DFT results

At the LDA level, the point defect Vac_In^0 in MgInAl (space group #107) (27-atom cell, from the pure elements) (remark: doubtful: it includes the strain energy of another functional's geometry) shows a defect formation energy of 0.73 eV.
At the EV93 level, the (101) facet of AgCuGa4 (space group #123) (6.8 Å film) shows a calculated Eg of 0.00 eV.
According to r2SCAN, the point defect H_O (3-fold site) in SrCuO2 (space group #63) (1 in 16) has a DOS within ~0.4 eV of EF of 0.184 states/eV per atom.
At the LDA level, the (10-10) surface of PdF3 (space group P321) (6.3 Å film) (remark: doubtful: it includes the strain energy of another functional's geometry) shows a surface energy of 0.47 J/m2.
At the PET-OMat-S (machine-learned potential) level, Hf5ZrRu6 (space group #65) (remark: without LO-TO splitting) shows a highest optical phonon frequency at Γ of 226 1/cm.
At the PET-OMat-S (machine-learned potential) level, the (110) surface of Co4Ni3 (space group Immm) (6.0 Å film) shows a surface energy of 2.08 J/m2.
According to r2SCAN, the (010) facet of Cs2Al2P2S (space group #12) (9.9 Å film) has a CBM depth below vacuum of 1.75 eV.
According to r2SCAN, Mg2AgGaSe2S2 (space group #42) has an atomic volume of 23.7 Å3/atom.
At the MVS level, the (110) facet of TiNiZnIn (space group #216) (8.7 Å film) shows a CBM depth below vacuum of 4.65 eV.
At the PBEsol level, LaRuCo2 (space group R3m) shows a magnetic moment of 0.56 μB/atom.
According to r2SCAN, the point defect Vac_Hf^0 in Sc3Hf3MnBi2 (space group #189) (27-atom cell) has a DOS within ~0.4 eV of EF of 0.675 states/eV per atom, a spin polarization near EF of 14.87 %, a total spin magnetic moment of the cell of 4.123 μ_B and a largest single-site spin moment (m_max) of 2.687 μ_B.
According to HSE06, Co3Ag4Cu5 (space group P3m1) has a DOS within ~0.4 eV of EF of 0.293 states/eV per atom, a spin polarization near EF of -20.33 % and a largest single-site spin moment (m_max) of 2.259 μ_B.
At the r2SCAN level, the point defect P_N (site 2 of 2) in Y5ScN6 (space group #12) (1 in 24) shows a substitution energy E_sub of 2.29 eV.
At the r2SCAN level, Sr2MgGa2As4 (space group #12) shows a unit cell dimension a of 15.62 Å, a unit-cell parameter b of 4.005 Å, a c-axis lattice parameter of 7.332 Å, a density ρ of 4.890 g cm⁻³, a ⟨dNN⟩ of 2.649 Å and a β angle of the conventional unit cell of 109.0 degrees.
At the PBEsol level, V3Ru2 (space group #123) shows a min. optical phonon freq. at Γ (imag. as negative) of 63.18 1/cm.
According to r2SCAN-L, Bi substituting for Mo in Mo2GaC MAX phase (space group P63/mmc) (1 in 16) (remark: doubtful: it includes the strain energy of another functional's geometry) has a substitution energy E_sub of 4.22 eV.